First-principles data

PET-MAD-S 1.6+D3(BJ) (machine-learned potential) gives Bi2Sb4Se2Te7 in Cm, No. 8 (+3% (100) biaxial strain, out-of-plane dimension fixed) an energy relative to the unstrained cell of 10.96 meV/atom and a mean in-plane stress, positive in tension of 1.585 GPa.